{"formula": "Re-doped Σ3 (112)[1-10] symmetric tilt grain boundary in bcc W", "case": "one solute atom per 0.74 nm²", "xc": "r2SCAN", "remark": "not checked against measurements", "energy change on moving the solute from a substitutional site in bulk W to its most stable site on either fracture surface [eV]": -0.41}
{"formula": "amorphous In-Zn oxide (In:Zn = 1:3)", "case": "Zn atom (neighbours O at 1.96, 1.98, 1.99 and 2.05 Å; nearest metal Zn at 2.86 Å; 3.84 Å from the defect) at interstitial H (charge 0; as H on metal; nearest metals Zn at 1.9 Å, Zn at 2.2 Å, Zn at 2.7 Å, Zn at 2.7 Å and Zn at 2.9 Å)", "xc": "HSE06 on r2SCAN geometries", "remark": "a learned potential made the glass; the isotropic part lacks core polarization; this form is never the stable one in HSE06", "A_iso(⁶⁷Zn) [MHz]": 0.9, "principal ⁶⁷Zn HFCC (smallest in magnitude) [MHz]": 0.0, "⁶⁷Zn hyperfine tensor eigenvalue of second-largest magnitude [MHz]": -0.3, "zinc-67 principal hyperfine parameter A of largest magnitude [MHz]": 2.9}
{"formula": "InP", "sg": "F-43m", "case": "In on P's site at the P core of the perfect 60° dislocation, Burgers vector 1/2⟨110⟩, line along ⟨110⟩, glide plane (111), core structure: glide set, with a 5/7 ring and a single period, one defect per 16.7 Å of line", "xc": "HSE06 on r2SCAN geometries", "remark": "not checked against measurements; includes the potential of a charged line, which depends on the cell", "Fermi level above the bulk VBM at which the defect at the core changes between charge states +2 and +1 [eV]": 0.97}
{"formula": "Si-Si bond cleavage in SiH2(OH)-Si(OH)3 (a cluster model of silicon) by HF in aqueous solution", "case": "3 further explicit waters, etchant at 1 mol/L, associative path", "xc": "DLPNO-CCSD(T)/CBS//B3LYP-D4 plus ωB97M-V/SMD solvation", "remark": "this method missed its lab check", "ΔG‡ at 25 °C (maximum rise in G from the reactants or any prior on- or off-path minimum) [kJ/mol]": 98.6, "common logarithm of the transition-state theory (TST) rate per bond per second in 1 molar etchant at 25 °C": -4.5}
{"formula": "perovskite SrHfO3 with 1 Mg for Hf and 1 O vacancy in 8 formula units", "case": "lowest arrangement found, stress-free, space group P1, pseudocubic axes a ≤ b ≤ c", "xc": "r2SCAN+rVV10", "remark": "not checked against measurements", "a-axis lattice constant [Å]": 4.060, "b lattice parameter [Å]": 4.064, "lattice parameter c [Å]": 4.071, "unit-cell volume per formula unit (V/Z) [Å3]": 67.19, "mean interoctahedral B–X–B bond angle [deg]": 158.6, "maximum deviation of the cell angles from 90° [deg]": 0.1}
{"formula": "1st TS for Si-O cleavage with HF2⁻(aq) as the etching species and the Si(OSiH3)2(OCH3)-OSiH3 cluster standing in for SiO2", "case": "3 further explicit waters, etchant at 1 mol/L, associative path; at this point: Si-F forms", "xc": "ωB97M-V/SMD//B3LYP-D4", "WBI of the Si–O bond to the leaving group": 0.73, "central Si atomic charge (IAO) [e]": 1.89, "IAO charge on the leaving O [e]": -1.00, "Wiberg bond index of the forming Si–F bond": 0.19}
{"formula": "Mg at the Σ5 (310)[001] symmetric tilt grain boundary in fcc Cu", "case": "substituting for Cu, 4.95 solute atoms per nm²", "xc": "PBEsol + Landauer transport", "remark": "the same calculation in r2SCAN missed its lab check on pure metals' clean boundaries; may not be converged", "RA_doped − RA_clean [fΩ m²]": 0, "RA product [fΩ m²]": 0.151, "R̄ [%]": 14.8, "areal Landauer conductance [×10¹⁵ S/m²]": 0.9781}
{"formula": "cubic In2O3", "case": "aluminum–carbon complex (Al_In–C_O), charge +4, C1 symmetry, local vibrational mode: the 2nd highest of 7 found about its light atoms, mainly a stretch of O-C", "xc": "r2SCAN", "remark": "its lab check passed, but had no case like this; further local modes may be missing", "harmonic isotope shift ν(¹³C) − ν(¹²C) for substitution of the defect C atom [cm^-1]": -35.7, "harmonic isotopic shift on replacing ¹⁶O with ¹⁸O at a site 1.28 Å from the defect's C [cm^-1]": -25.6}
{"formula": "non-crystalline InGaZnO4 formed by cooling at 270 kelvin per picosecond", "case": "In atom (bonded to 5 O at 2.12 to 2.17 Å), defect-free, quenched sample 2", "xc": "r2SCAN with semicore states", "remark": "such values missed their lab check, which had only other elements; a learned potential made the glass", "¹¹⁵In quadrupolar coupling constant C_Q [MHz]": 252}
{"formula": "gaseous LaCp2", "case": "name: bis(cyclopentadienyl)lanthanum", "xc": "binary-encounter-Bethe (BEB) theory on Hartree-Fock orbitals with an ωB97M-V threshold", "remark": "not checked against measurements; Hartree-Fock's electronic state may differ from DFT's", "maximum of the total ionization cross section σ_ion(E) for electron collisions [Å²]": 27.9, "incident electron energy at maximum ionization cross section [eV]": 66}
{"formula": "the reaction MoCl3* → MoCl2* + Cl* on Mo(111)", "xc": "optB88-vdW//rev-vdW-DF2", "remark": "this method puts whole depositions too far uphill", "energy of reaction with all species adsorbed separately [eV]": -0.18}
{"formula": "the reaction SiF3N(CH3)2* → N(CH3)2* + SiF3* on Si-terminated hexagonal MoSi2(10-11)", "xc": "RPBE//rev-vdW-DF2", "remark": "the saddle is mainly another motion than the bond's breaking", "ETS relative to the gas-phase reactant [eV]": 1.07}